DFT results

formula; space group; theory; net magnetic moment μ [μB/atom]
La2CoNiO6; R-3; v2-sregTM; 0.30